At the r2SCAN meta-GGA level, η2-AlCu (C2/m, no. 12) shows a mean phonon frequency (Cu) of 168 cm-1 and a mean phonon frequency (Al) of 258 cm-1.
According to r2SCAN meta-GGA, In5Hf2 (P4/mbm, no. 127) has a phonon-limited resistivity at 300 K of 31 μΩ cm.
According to r2SCAN+SOC, holes in AlY3O6 (R-3, no. 148) has a highest power factor over relaxation time (300 K) of 16 ×10¹⁰ W/(m K² s), a highest power factor over relaxation time (600 K) of 25 ×10¹⁰ W/(m K² s) and a highest power factor over relaxation time (900 K) of 28 ×10¹⁰ W/(m K² s).
At the r2SCAN+U+rVV10 level, RbCrCl3 (C2/c) (at 300 K) shows a median free path (heat carriers) of 5.4 nm, a median speed (heat carriers) of 1.7 km/s and a median lifetime (heat carriers) of 3.0 ps.